At the HSE06 level, B diffusing interstitially in alpha-quartz GeO2 (path: the lowest for long-range travel, charge +1) (remark: not checked against measurements) shows a migration barrier of 2.90 eV, a migration volume (positive if pressure raises the barrier) of -3.7 Å³, a slope of the migration barrier with tensile biaxial strain in the (001) plane of 60 meV/%, a slope of the migration barrier with tensile strain under uniaxial stress along [100] (minimum over orientations) of -1 meV/% and a slope of the migration barrier with tensile strain under uniaxial stress along [100] (maximum over orientations) of 49 meV/%.